First-principles data

According to GGA-PBEsol, a (11-20) slab of rhombohedral ZnGa4As4S [R3m, #160] (4.0 Å thick) has a VBM depth below vacuum of 5.30 eV.
At the rVV10 level, a sheet of trigonal Li2PdBr6 [P-31m, #162] (layer number N = 1) shows a VBM depth below vacuum of 7.14 eV.